Calculated properties

| compound | space group | functional | result |
|---|---|---|---|
| Cu2ZnSnSeS3 | P1 | DFT (r2SCAN) | rms displacement at 298 K (Cu, a) 0.127 Å; rms displacement at 298 K (Cu, b) 0.129 Å; rms displacement at 298 K (Cu, c) 0.124 Å; rms displacement at 298 K (Zn, a) 0.112 Å; rms displacement at 298 K (Zn, b) 0.111 Å; rms displacement at 298 K (Zn, c) 0.109 Å |
| ScAlO3 | R-3 | DFT (r2SCAN) | rms displacement at 298 K (Sc, c) 0.063 Å; rms displacement at 298 K (Sc, perpendicular to c) 0.062 Å; rms displacement at 298 K (Al, c) 0.061 Å; rms displacement at 298 K (Al, perpendicular to c) 0.059 Å; rms displacement at 298 K (O, c) 0.069 Å; rms displacement at 298 K (O, perpendicular to c) 0.065 Å |
| Y2Ni2In | Cmmm | DFT (r2SCAN) | rms displacement at 298 K (In, a) 0.102 Å; rms displacement at 298 K (In, b) 0.081 Å; rms displacement at 298 K (In, c) 0.109 Å |
| juangodoyite Na2Cu(CO3)2 | P2_1/c | DFT (r2SCAN) | rms displacement at 298 K (C, a) 0.114 Å; rms displacement at 298 K (C, b) 0.092 Å; rms displacement at 298 K (C, c) 0.100 Å; rms displacement at 298 K (O, a) 0.129 Å; rms displacement at 298 K (O, b) 0.109 Å; rms displacement at 298 K (O, c) 0.125 Å |
| BaSrMnSe3 | Pnma | r2SCAN+rVV10 | rms displacement at 298 K (Mn, a) 0.110 Å; rms displacement at 298 K (Mn, b) 0.100 Å; rms displacement at 298 K (Mn, c) 0.108 Å; rms displacement at 298 K (Se, a) 0.110 Å; rms displacement at 298 K (Se, b) 0.100 Å; rms displacement at 298 K (Se, c) 0.104 Å |
| AgZnScF6 | P-31c | DFT (r2SCAN) | rms displacement at 298 K (F, c) 0.162 Å; rms displacement at 298 K (F, perpendicular to c) 0.144 Å |
| CaV2O5 | Pmmn | r2SCAN+U | rms displacement at 298 K (Ca, a) 0.075 Å; rms displacement at 298 K (Ca, b) 0.093 Å; rms displacement at 298 K (Ca, c) 0.085 Å; rms displacement at 298 K (V, a) 0.063 Å; rms displacement at 298 K (V, b) 0.060 Å; rms displacement at 298 K (V, c) 0.076 Å |
| Ba5CaTe6 | C2/m | r2SCAN+rVV10 | rms displacement at 298 K (Te, a) 0.116 Å; rms displacement at 298 K (Te, b) 0.115 Å; rms displacement at 298 K (Te, c) 0.116 Å |
| Cs2NaCo(CN)6 | P21/c | DFT (r2SCAN) | rms displacement at 298 K (Cs, a) 0.202 Å; rms displacement at 298 K (Cs, b) 0.198 Å; rms displacement at 298 K (Cs, c) 0.194 Å; rms displacement at 298 K (Na, a) 0.146 Å; rms displacement at 298 K (Na, b) 0.143 Å; rms displacement at 298 K (Na, c) 0.138 Å |
| K3Cu(CN)4 | R3c | DFT (r2SCAN) | rms displacement at 298 K (N, c) 0.183 Å; rms displacement at 298 K (N, perpendicular to c) 0.199 Å |
| LaMnF5 | C2/c | r2SCAN+U | rms displacement at 298 K (F, a) 0.163 Å; rms displacement at 298 K (F, b) 0.169 Å; rms displacement at 298 K (F, c) 0.172 Å |
| Cu2ZrTe2S | C2/m | DFT (r2SCAN) | rms displacement at 298 K (Cu, a) 0.119 Å; rms displacement at 298 K (Cu, b) 0.116 Å; rms displacement at 298 K (Cu, c) 0.112 Å; rms displacement at 298 K (Zr, a) 0.088 Å; rms displacement at 298 K (Zr, b) 0.091 Å; rms displacement at 298 K (Zr, c) 0.091 Å |
| ZnMn2O4 | I41/amd | r2SCAN+U | rms displacement at 298 K (Zn, c) 0.076 Å; rms displacement at 298 K (Zn, perpendicular to c) 0.075 Å; rms displacement at 298 K (Mn, c) 0.075 Å; rms displacement at 298 K (Mn, perpendicular to c) 0.061 Å; rms displacement at 298 K (O, c) 0.083 Å; rms displacement at 298 K (O, perpendicular to c) 0.070 Å |
| CaP4O11 | P2_1/c | DFT (r2SCAN) | rms displacement at 298 K (O, a) 0.141 Å; rms displacement at 298 K (O, b) 0.126 Å; rms displacement at 298 K (O, c) 0.145 Å |
| SrUO4 | Pbcm | DFT (r2SCAN) | rms displacement at 298 K (Sr, a) 0.093 Å; rms displacement at 298 K (Sr, b) 0.099 Å; rms displacement at 298 K (Sr, c) 0.107 Å; rms displacement at 298 K (U, a) 0.072 Å; rms displacement at 298 K (U, b) 0.067 Å; rms displacement at 298 K (U, c) 0.063 Å |
| La3NiAlS7 | P6_3 | DFT (r2SCAN) | rms displacement at 298 K (La, c) 0.102 Å; rms displacement at 298 K (La, perpendicular to c) 0.089 Å; rms displacement at 298 K (Ni, c) 0.102 Å; rms displacement at 298 K (Ni, perpendicular to c) 0.095 Å; rms displacement at 298 K (Al, c) 0.081 Å; rms displacement at 298 K (Al, perpendicular to c) 0.096 Å |
| CaFeSn2O6 | P4_2/nmc | r2SCAN+U | rms displacement at 298 K (O, c) 0.078 Å; rms displacement at 298 K (O, perpendicular to c) 0.084 Å |
| LiBaSb | P6_3/mmc | r2SCAN+rVV10 | rms displacement at 298 K (Li, c) 0.193 Å; rms displacement at 298 K (Li, perpendicular to c) 0.126 Å; rms displacement at 298 K (Ba, c) 0.108 Å; rms displacement at 298 K (Ba, perpendicular to c) 0.114 Å; rms displacement at 298 K (Sb, c) 0.124 Å; rms displacement at 298 K (Sb, perpendicular to c) 0.094 Å |
| SrCa2Te3 | Immm | r2SCAN+rVV10 | rms displacement at 298 K (Te, a) 0.102 Å; rms displacement at 298 K (Te, b) 0.103 Å; rms displacement at 298 K (Te, c) 0.102 Å |
| GeAsP | P2_1 | r2SCAN+rVV10 | rms displacement at 298 K (Ge, a) 0.083 Å; rms displacement at 298 K (Ge, b) 0.083 Å; rms displacement at 298 K (Ge, c) 0.138 Å; rms displacement at 298 K (As, a) 0.095 Å; rms displacement at 298 K (As, b) 0.095 Å; rms displacement at 298 K (As, c) 0.126 Å |
| NaLi2AcBi2 | P-3m1 | r2SCAN+rVV10 | rms displacement at 298 K (Na, c) 0.136 Å; rms displacement at 298 K (Na, perpendicular to c) 0.138 Å; rms displacement at 298 K (Li, c) 0.165 Å; rms displacement at 298 K (Li, perpendicular to c) 0.130 Å; rms displacement at 298 K (Ac, c) 0.093 Å; rms displacement at 298 K (Ac, perpendicular to c) 0.096 Å |
| Ti4TaC5 | I4/m | DFT (r2SCAN) | rms displacement at 298 K (Ti, c) 0.051 Å; rms displacement at 298 K (Ti, perpendicular to c) 0.050 Å; rms displacement at 298 K (Ta, c) 0.045 Å; rms displacement at 298 K (Ta, perpendicular to c) 0.046 Å; rms displacement at 298 K (C, c) 0.056 Å; rms displacement at 298 K (C, perpendicular to c) 0.056 Å |
| TlTbTe2 | R-3m | r2SCAN+rVV10 | rms displacement at 298 K (Tl, c) 0.145 Å; rms displacement at 298 K (Tl, perpendicular to c) 0.152 Å; rms displacement at 298 K (Tb, c) 0.111 Å; rms displacement at 298 K (Tb, perpendicular to c) 0.094 Å; rms displacement at 298 K (Te, c) 0.105 Å; rms displacement at 298 K (Te, perpendicular to c) 0.099 Å |
| YCuW2O8 | P2/c | DFT (r2SCAN) | rms displacement at 298 K (W, a) 0.072 Å; rms displacement at 298 K (W, b) 0.083 Å; rms displacement at 298 K (W, c) 0.076 Å; rms displacement at 298 K (O, a) 0.098 Å; rms displacement at 298 K (O, b) 0.107 Å; rms displacement at 298 K (O, c) 0.097 Å |
| BaBiO(AsO4) | P-1 | DFT (r2SCAN) | rms displacement at 298 K (Ba, a) 0.099 Å; rms displacement at 298 K (Ba, b) 0.102 Å; rms displacement at 298 K (Ba, c) 0.113 Å; rms displacement at 298 K (Bi, a) 0.100 Å; rms displacement at 298 K (Bi, b) 0.094 Å; rms displacement at 298 K (Bi, c) 0.097 Å |
| ZnMnCrS4 | Imma | DFT (r2SCAN) | rms displacement at 298 K (Zn, a) 0.096 Å; rms displacement at 298 K (Zn, b) 0.094 Å; rms displacement at 298 K (Zn, c) 0.095 Å; rms displacement at 298 K (Mn, a) 0.084 Å; rms displacement at 298 K (Mn, b) 0.088 Å; rms displacement at 298 K (Mn, c) 0.089 Å |
| La4N2Se2S | C2/m | DFT (r2SCAN) | rms displacement at 298 K (La, a) 0.092 Å; rms displacement at 298 K (La, b) 0.086 Å; rms displacement at 298 K (La, c) 0.089 Å; rms displacement at 298 K (N, a) 0.091 Å; rms displacement at 298 K (N, b) 0.091 Å; rms displacement at 298 K (N, c) 0.100 Å |
| ZrFe4P2 | P4_2/mnm | DFT (r2SCAN) | rms displacement at 298 K (Zr, c) 0.079 Å; rms displacement at 298 K (Zr, perpendicular to c) 0.079 Å; rms displacement at 298 K (Fe, c) 0.091 Å; rms displacement at 298 K (Fe, perpendicular to c) 0.082 Å; rms displacement at 298 K (P, c) 0.075 Å; rms displacement at 298 K (P, perpendicular to c) 0.091 Å |
| CoAuO2 | R-3m | r2SCAN+U | rms displacement at 298 K (Co, c) 0.054 Å; rms displacement at 298 K (Co, perpendicular to c) 0.051 Å; rms displacement at 298 K (Au, c) 0.059 Å; rms displacement at 298 K (Au, perpendicular to c) 0.067 Å; rms displacement at 298 K (O, c) 0.063 Å; rms displacement at 298 K (O, perpendicular to c) 0.063 Å |
| IrTaO4 | I4_1md | DFT (r2SCAN) | rms displacement at 298 K (Ir, c) 0.052 Å; rms displacement at 298 K (Ir, perpendicular to c) 0.048 Å; rms displacement at 298 K (Ta, c) 0.062 Å; rms displacement at 298 K (Ta, perpendicular to c) 0.058 Å; rms displacement at 298 K (O, c) 0.065 Å; rms displacement at 298 K (O, perpendicular to c) 0.075 Å |
| LaAuOS | Cmme | DFT (r2SCAN) | rms displacement at 298 K (O, a) 0.081 Å; rms displacement at 298 K (O, b) 0.083 Å; rms displacement at 298 K (O, c) 0.096 Å; rms displacement at 298 K (S, a) 0.104 Å; rms displacement at 298 K (S, b) 0.113 Å; rms displacement at 298 K (S, c) 0.093 Å |
| CsDyS2 | R-3m | r2SCAN+rVV10 | rms displacement at 298 K (Cs, c) 0.112 Å; rms displacement at 298 K (Cs, perpendicular to c) 0.129 Å; rms displacement at 298 K (Dy, c) 0.091 Å; rms displacement at 298 K (Dy, perpendicular to c) 0.083 Å; rms displacement at 298 K (S, c) 0.092 Å; rms displacement at 298 K (S, perpendicular to c) 0.092 Å |